DFT results

Ga3Al2AsSb4 (space group #160), uniaxial strain ε = -0.8% along [0001] by PBEsol → lowest zone-centre optic mode frequency (negative when imaginary) 32.47 cm^-1
Al4GaP3Se3 (space group Pmm2) by r2SCAN+D3(BJ)-ATM → lowest zone-centre optic mode frequency (negative when imaginary) 55.50 cm^-1, mean electronic dielectric constant ε∞ 6.711, orientationally averaged refractive index in the long-wavelength limit 2.591
PbSnSSe (space group #160), +2.4% (0001) biaxial strain, out-of-plane dimension fixed by PBEsol → lowest zone-centre optic mode frequency (negative when imaginary) -42.32 cm^-1
LaFe2Ge2 (space group #139), uniaxial strain ∥ [100]: +1.6%, transverse dimensions constant by r²SCAN → lowest zone-centre optic mode frequency (negative when imaginary) 104.3 cm^-1
lithium aluminum diselenide (space group #166) by PBEsol → lowest zone-centre optic mode frequency (negative when imaginary) 108.7 cm^-1, mean electronic dielectric constant ε∞ 7.291, mean κ_lat (T = 300 K) 3.546 W m-1 K-1, basal-plane (⊥ c) lattice thermal conductivity at room temperature 4.508 W m-1 K-1, c-axis lattice thermal conductivity at room temperature 1.622 W m-1 K-1, average κL at room temperature (isotopically pure) 3.619 W m-1 K-1
SnSSe (space group I41md), +1.5% uniaxial strain along [110] by r²SCAN → lowest zone-centre optic mode frequency (negative when imaginary) 55.91 cm^-1, mean κ_lat (T = 300 K) 4.258 W m-1 K-1, basal-plane (⊥ c) lattice thermal conductivity at room temperature 4.302 W m-1 K-1, c-axis lattice thermal conductivity at room temperature 4.170 W m-1 K-1, average κL at room temperature (isotopically pure) 4.311 W m-1 K-1
Ru2CoAl3 (space group #123) by LDA → lowest zone-centre optic mode frequency (negative when imaginary) 134.1 cm^-1
BaCaAg2Te2F2 (space group #99), P = 1 GPa by PBEsol → lowest zone-centre optic mode frequency (negative when imaginary) 53.97 cm^-1, mean electronic dielectric constant ε∞ 6.915, orientationally averaged refractive index in the long-wavelength limit 2.630
monoclinic BaBiO3 (space group C2/m) by r²SCAN → lowest zone-centre optic mode frequency (negative when imaginary) 52.12 cm^-1
TaVRu2 (space group #123), fixed ZrVRu2 cell by r²SCAN → lowest zone-centre optic mode frequency (negative when imaginary) 97.72 cm^-1
Ca2PbSe3 (space group #164) by PET-OMAD-S (machine-learned potential) → lowest zone-centre optic mode frequency (negative when imaginary) 52.12 cm^-1, mean κ_lat (T = 300 K) 1.786 W m-1 K-1, basal-plane (⊥ c) lattice thermal conductivity at room temperature 1.925 W m-1 K-1, c-axis lattice thermal conductivity at room temperature 1.508 W m-1 K-1, average κL at room temperature (isotopically pure) 1.805 W m-1 K-1
Li2ThPbSe4 (space group P2/m) by PBEsol → lowest zone-centre optic mode frequency (negative when imaginary) 29.48 cm^-1, mean electronic dielectric constant ε∞ 8.427, orientationally averaged refractive index in the long-wavelength limit 2.903
Ti2Cd (space group #139), fixed Ti2Ir cell by BEEF-vdW → lowest zone-centre optic mode frequency (negative when imaginary) 212.9 cm^-1
Y5AlSb6 (space group #146) by MACE-MPA-0 (machine-learned potential) → lowest zone-centre optic mode frequency (negative when imaginary) 42.11 cm^-1
V3Ru (space group #71) by r²SCAN → lowest zone-centre optic mode frequency (negative when imaginary) 195.1 cm^-1
epsilon-titanium(II) oxide, under biaxial strain of +4.5% in the (0001) plane by PBEsol → lowest zone-centre optic mode frequency (negative when imaginary) 242.2 cm^-1